Formula; Space group; Method; EFG tensor eigenvalue Vzz for Rh [×10²¹ V/m²]; Rhodium electric field gradient (EFG) asymmetry parameter; EFG tensor eigenvalue Vzz for Ga [×10²¹ V/m²]; Gallium electric field gradient (EFG) asymmetry parameter; Magnitude of the Ga quadrupole coupling constant [MHz]; max. NQR freq. (Ga) [MHz]
intermetallic Co₂Rh₄GaAl; No. 123; r2SCAN meta-GGA; 0.57; 0.11; 0.08; 0.00; 0.320; 0.160